Q: What does G0W0@ωB97X-D3(BJ)//ωB97X-D3(BJ) give for gaseous NbO2Cl (name: chlorodioxoniobium) (remark: not checked against measurements)?
A: The vertical ionization energy from occupied level 7 (counted from the HOMO, degenerate levels as one) is 13.6 eV, the vertical ionization energy from occupied level 8 (counted from the HOMO, degenerate levels as one) is 13.8 eV, the vertical ionization energy from occupied level 9 (counted from the HOMO, degenerate levels as one) is 14.2 eV, the vertical ionization energy from occupied level 10 (counted from the HOMO, degenerate levels as one) is 24.6 eV and the vertical ionization energy from occupied level 11 (counted from the HOMO, degenerate levels as one) is 27.7 eV.

Task: estimate the G0W0@ωB97X-D3(BJ)//ωB97X-D3(BJ) result for gaseous HfBr(NMe2)3 (name: bromotris(dimethylamido)hafnium) (remark: not checked against measurements).
Answer: vertical ionization energy from occupied level 13 (counted from the HOMO, degenerate levels as one) 22.9 eV and vertical ionization energy from occupied level 14 (counted from the HOMO, degenerate levels as one) 27.2 eV

Q: What does HSE06 give for interstitial oxygen near the interface between amorphous Al2O3 and the underlying amorphous InGaZnO4 (amorphous Al2O3 layer, 0.9 Å away from interface 2, bonded to 2 oxygen when the charge is +2 and to 3 aluminum when it is -2) (remark: one site in one model; its depth differs with its charge)?
A: The total spin magnetisation in charge state +1 is 1 μB, the d_min of the O atom (bond to O, q = +1) is 1.301 Å, the Q(O) from IAO analysis, charge state +1 is -0.12 e and the largest local magnetic moment by Hirshfeld analysis, on O, charge state +1 is 0.55 μB.

Q: What does HSE06 give for an H interstitial near the HfO2/GaN(0001) interface (0.1 Å into the GaN from interface 2, the N face, (000-1), of GaN against HfO2, bonded to 1 N at charge +1, bonded to 3 Hf at charge -1, Fermi level at the VBM of GaN, against H2 molecules) (remark: one site in one model; the H stays a proton, with its electrons on the stack's own atoms; not checked against measurements)?
A: The E_f (q = 0) is 1.15 eV.

Q: What does HSE06 give for H at an interstitial site in amorphous In-Mg-Zn oxide (In:Mg:Zn = 3:1:2 at. ratio) (mean over 3 sites with 1 In + 1 Zn around the site, Fermi level at the conduction band minimum, against ½H2) (remark: a learned potential made the glass; not checked against measurements)?
A: The formation energy E_f of the -1 charge state (-1 state restricted to the hydride) is 0.97 eV.

Q: What does LDA on r2SCAN+rVV10 geometries give for a shorted capacitor of polar (Pca21) HfO2 (111) between Ru(0001) electrodes (6 cation planes thick, hcp Ru strained to fit the film, abrupt single-domain model, polarization counted from cubic fluorite, with 1 O removed for each outermost cation at its top interface) (remark: not checked against measurements)?
A: The difference in average electron barrier height of the two interfaces (polarization up minus down) is -0.27 eV and the E_up − E_down per unit area is 0.29 J m-2.

Task: estimate the HISS result for the V_O-F_O complex in α-quartz SiO2 (space group P3221) (N↑ − N↓ equivalent to 1 μB at q = +2 and 0 μB at q = +1, higher-lying local minimum at q = +2) (remark: one charge is never the lowest (negative U); the pair isn't bound at some charges; such values missed their lab check).
Answer: photon energy of vertical emission on electron capture at charge +2, if radiative 5.21 eV and vertical excitation energy from the VBM to the defect level, initial charge state +2 3.76 eV

Task: estimate the B2GP-PLYP-D3(BJ)//ωB97X-D3(BJ) result for the gas-phase dissociation Mg(OH)(Me-amd) → Mg(Me-amd) + OH (Me-amd: N,N'-dimethylacetamidinato) (remark: not checked against measurements).
Answer: BDE at 0 K 4.89 eV

Task: estimate the rev-vdW-DF2 result for TiSi2(131) (C54 structure) with mixed Si/Ti termination and subsurface interstitial Cl (axes chosen so that a < b < c, 1.4 chlorine atoms per square nanometre, most stable site 2.15 to 4.3 Å down) (remark: a host atom moved far off its site; metastable, as a structure with a displaced host atom lies over 1 eV lower).
Answer: Cl vibrational frequency (lowest of three modes, frozen lattice) 188 cm-1, ν_mid(Cl) (middle of 3 modes, fixed host) 202 cm-1 and Cl vibrational frequency (highest of three modes, frozen lattice) 377 cm-1

Q: What does PBE0-D3(BJ)//ωB97X-D3(BJ) give for gaseous RhCl2F?
A: The singlet–triplet splitting E(S) − E(T) is 32.2 kJ/mol.

Task: estimate the RPBE//rev-vdW-DF2 result for HCHO(ad) → HCO(ad) + H(ad) on Cp/Rh(111) (Cp precoverage 1.9 × 10¹⁴ cm⁻²) (slab area 1.57 × 10⁻¹⁴ cm² per cell) (remark: any barrier to entering the layer is left out).
Answer: E_TS relative to the gas-phase reactant -0.12 eV

Q: What does ωB97M-V//ωB97X-D3(BJ) (ωB97X-V for some structures) give for the gas-phase silylation Mo(N(CH3)2)4 + Si2H6 → Mo(N(CH3)2)3(SiH3) + SiH3N(CH3)2 (remark: not checked against measurements)?
A: The activation enthalpy ΔH‡ at 298 K for the triplet pathway from isolated reactants is 100.2 kJ/mol.

Q: What does optB86b-vdW on r2SCAN geometries give for Cd solute in cubic PtAl2 (space group Fm-3m) (chemical potentials bounded by the elemental phases or spontaneous vacancy formation, competing compounds not considered) (remark: the same calculation in r2SCAN missed its lab check)?
A: The activation energy for Al-vacancy-mediated diffusion at equilibrium under Pt-rich conditions, referenced to the most stable site is 1.77 eV and the Al-rich equilibrium activation enthalpy of diffusion via V_Al, with its most stable site as the zero of energy is 3.89 eV.

Q: What does PBEsol give for diffusion of the Ti self-interstitial along the coincidence interface of C54 TiSi2(001) with Si-terminated 3C-SiC(111) (matched at 3:7 surface cells, rotated by 10.7°, SiC strained by 1.6% and 1%, with a the shortest axis and c the longest) (remark: the same calculation in r2SCAN missed its lab check; an idealized interface)?
A: The E_segr vs the same defect in bulk TiSi2 (<0 = bound) is -2.13 eV.

Q: What does PBEsol on r2SCAN geometries give for amorphous TiN with one added Mo atom (inserted into the largest voids, then relaxed, average over sites) (remark: not checked against measurements; a learned potential made the glass; the glass settled further at some sites; an estimate, as the glass settled further at some sites)?
A: The E_sol vs. bulk Mo is 0.59 eV.

Q: What does r²SCAN give for an O vacancy with added N near the interface of orthorhombic Hf0.5Zr0.5O2(100) on amorphous Al2O3 (0.0 Å into the amorphous Al2O3 from interface 1) (remark: one site in one model; the same calculation in HSE06 missed its lab check)?
A: The ε(+2/+1) − E_VBM (orthorhombic Hf0.5Zr0.5O2) is 1.09 eV, the ε(+1/0) − E_VBM (orthorhombic Hf0.5Zr0.5O2) is 1.44 eV and the ε(0/-1) − E_VBM (orthorhombic Hf0.5Zr0.5O2) is 1.74 eV.

Q: What does RPBE//rev-vdW-DF2 give for the reaction Ni(CH2CHCH2)(Cp)* → Ni(CH2CCH2)(Cp)* + H* on Si-terminated NiSi2(111) precovered with 5.2 CH3 per nm² (slab area 1.15 × 10⁻¹⁴ cm² per cell) (remark: DFT didn't follow the whole path; the clean surface's value is doubtful)?
A: The change in apparent activation energy relative to the clean surface, both measured from the gas phase is 2.78 eV.

Task: estimate the HSE06 on r2SCAN geometries result for a Zn atom (bonded to 4 O; 2.93 Å from the defect) at an O vacancy holding one H (charge -1; as H on metal; the missing O was bonded to 1 In and 3 Zn; nearest metals Zn at 1.9 Å, Zn at 2.1 Å, Zn at 2.1 Å, In at 2.2 Å and Zn at 3.1 Å) in amorphous In-Zn oxide (In:Zn = 1:3) (remark: such values missed their lab check; a learned potential made the glass; it may ionize in a larger cell; metals trap two of the electrons, and in HSE06 such forms are almost never as stable as charge +1).
Answer: ⁶⁷Zn quadrupolar coupling constant C_Q 16.6 MHz

Task: estimate the HSE06 result for P42/nmc-phase Hf0.5Zr0.5O2 whose cation sites are 6.25% Y and whose anion sites are 3.12% Cl (cell and ions relaxed to zero stress, single Hf15Zr15Y2O62Cl2 SQS cell) (remark: the same calculation in r2SCAN+rVV10 missed its lab check; the tetragonal cell is distorted, and is tetragonal only on average).
Answer: average clamped static dielectric constant 47.0, smallest principal component of the clamped static dielectric tensor 19.8, second-largest principal static permittivity at constant strain 51.9 and largest principal static dielectric constant at fixed strain 69.2

Q: What does r2SCAN-D4//ωB97X-D3(BJ) give for the gas-phase dissociative ionization e⁻ + Hf(NMe2)3(O2CH) → Hf(NMe2)3⁺ + O2CH + 2 e⁻ (remark: not checked against measurements)?
A: The thermodynamic energy threshold E_thr at 0 K is 10.85 eV.

Q: What does PBEsol (partly with r2SCAN force constants) + T-matrix and Boltzmann transport give for Pb_Zn in ZnO (electrically neutral, 1x10^20 defects/cc) (remark: the same calculation in r2SCAN missed its lab check)?
A: The average phonon-defect scattering rate at 1.5 THz due to force-constant changes only is 23 ns⁻¹, the average phonon-defect scattering rate at 2 THz due to force-constant changes only is 130 ns⁻¹, the average phonon-defect scattering rate at 3 THz due to force-constant changes only is 46 ns⁻¹ and the average phonon-defect scattering rate at 4 THz due to force-constant changes only is 35 ns⁻¹.

Task: estimate the ωB97M-V//ωB97X-D3(BJ) result for gas-phase ligand exchange between MoH(O)2Cl and AlH3 to form MoH2(O)2 and AlH2Cl (remark: not checked against measurements; one step's saddle wasn't found in DFT).
Answer: singlet TS enthalpy at 298 K with respect to the isolated reactants (step 1 of 2) -90.5 kJ/mol

Q: What does PBEsol ΔSCF on r2SCAN+rVV10 geometries give for an O atom (bonded to C, and to Zr of the surface; accepting an H bond from O) of intact adsorbed CF3COOH on hydroxylated m-ZrO2(-111) slab with 4.5 bridge-bonded OH per nm² of surface (θ = 0.75 nm⁻²) (remark: its lab check passed, but had no case like this; at best metastable, as a reacted form is lower; a bond of the surface opens)?
A: The O 1s BE (vs. E_vac of the adsorbate-free surface, one-point calibration to experiment) is 536.16 eV and the oxygen 1s core-electron binding energy shift (ΔCEBE) from the same level in the substrate is 1.33 eV.

Task: estimate the HSE06 result for the Sc_Ti-Na_Sr complex in tetragonal SrTiO3 (space group I4/mcm) (charge -1, spin 1/2, about C1 symmetry, nucleus: O with 2 Ti at 1.92 to 2.01 Å and 2 Sr at 2.65 to 2.71 Å, 2.7 Å from the atom with the most spin) (remark: this charge is never the stable one; some of the distortion may be the host's own).
Answer: local p-channel spin population (PAW-sphere projection) 0.034 electrons